First-principles data

HfZrPt2AlBi (I-4) was studied in DFT (r2SCAN), where its volume per atom equals 21 A^3/atom.
Ca2OPo (P4/nmm, #129) was studied in DFT (PBEsol), where its volume per atom equals 23 A^3/atom.
MgHg3S4 (P-4m2, #115) was studied in vdW-DF2, where its volume per atom equals 28 A^3/atom.
CsBr (P63/mmc, #194) was studied in hybrid DFT (HSE06), where its volume per atom equals 49 A^3/atom.
Within MACE-MPA-0 (machine-learned potential), BaAg2SnTe3Se (P1, #1) is found to have a volume per atom of 34 A^3/atom.
MgAs2P2 (P21/c) was studied in DFT (PBEsol), where its volume per atom equals 21 A^3/atom.
Within hybrid DFT (HSE06), La2NiTiO6 (P21/c) is found to have a volume per atom of 12 A^3/atom.
Within PET-OMat-S (machine-learned potential), EuZnIn (Imm2) is found to have a volume per atom of 26 A^3/atom.
Rb2PdBr2ClI (Amm2, #38) was studied in PET-MAD-S 1.6+D3(BJ) (machine-learned potential), where its volume per atom equals 36 A^3/atom.
Within SevenNet-l3i5 (machine-learned potential), VNbCSn (P-6m2, #187) is found to have a volume per atom of 15 A^3/atom.
Ti2Mn2VNiAl2 (P-4m2, #115) was studied in DFT (r2SCAN), where its volume per atom equals 14 A^3/atom.
Within SevenNet-l3i5 (machine-learned potential), V6Cr3MoAl2 (I4mm, #107) is found to have a volume per atom of 14 A^3/atom.
ScCuB (Cmcm) was studied in PET-MAD-S 1.6 (machine-learned potential), where its volume per atom equals 13 A^3/atom.
Within PET-OMat-S (machine-learned potential), Mn5Fe2 (C2/c) is found to have a volume per atom of 11 A^3/atom.
Within PET-OMat-S (machine-learned potential), Sr4Ag2Cu2Bi3As (Imm2, #44) is found to have a volume per atom of 28 A^3/atom.
Mn2FeCo (R3m) was studied in DFT (r2SCAN) (remark: doubtful), where its volume per atom equals 13 A^3/atom.
CoNi3GeSi3 (R3) was studied in MACE-MPA-0 (machine-learned potential), where its volume per atom equals 11 A^3/atom.
Within DFT (r2SCAN), AcCuF6 (R-3m, #166) is found to have a volume per atom of 13 A^3/atom.
Y4TeSSe4 (Cm, #8) was studied in mBEEF, where its volume per atom equals 30 A^3/atom.
VMnCo2 (Fm-3m, #225) was studied in MACE-MPA-0 (machine-learned potential), where its volume per atom equals 12 A^3/atom.
PbS2 (Pa-3, #205) was studied in PET-MAD-S 1.6 (machine-learned potential), where its volume per atom equals 28 A^3/atom.
W3Mo2S6Se4 (Cm, #8) was studied in PET-OMat-S+D3(BJ) (machine-learned potential), where its volume per atom equals 18 A^3/atom.
Within PET-MAD-S 1.6+D3(BJ) (machine-learned potential), Sn4PtS8Se2 (Cm, #8) is found to have a volume per atom of 23 A^3/atom.
Within hybrid DFT (HSE06), Ba2SrCaSe3S (Pm, #6) is found to have a volume per atom of 32 A^3/atom.